Formula & Space group & System & Functional & Remark & Result \\
\hline
GeSe2 & P3121 & - & r2SCAN & doubtful: the cell is unstable against strain in DFT & bulk modulus K 26 GPa \\
Al3Fe5 & Cmmm & -1.5% strain applied along the [001] axis & r2SCAN & doubtful: it relaxed to a cell whose proportions differ from the given one's by over 8% & mean density of states in a window of roughly ±0.2 eV centred on EF 0.734 states/eV per atom; spin polarization near EF -46.56 %; maximum local spin moment 2.740 μ_B; strain energy Es 2.109 meV per atom; σ_uniaxial (tensile > 0) -2.988 GPa \\
WCeO4 & C2/c & - & CHGNet 0.3.0 (machine-learned potential) & - & Hill shear modulus 37.27 GPa; Young's modulus E in the Hill approximation 99.27 GPa; νH 0.332; aggregate compressional wave velocity VP 4.304 km/s; polycrystalline shear wave velocity 2.159 km/s; Debye temperature (elastic) 303.3 K \\
AgPt2IrO6 & R3 & - & r2SCAN+rVV10 & - & formation energy per atom -0.44 eV atom⁻¹ \\